the second activated complex formed as H₃PO₄ acts with H₃O⁺ to break the Si–O bond of Si(OSiH₃)(OH)₂-OSiH₃ (a cluster mimicking SiO₂) in aqueous solution (3 further explicit waters, etchant at 1 mol/L, its parts already together, associative path; at this point: H transfer) was studied in B3LYP-D4/C-PCM, where its internuclear distance of the scissile Si–O bond to the leaving group equals 1.834 Å and its magnitude of the unstable-mode frequency equals 551 cm-1.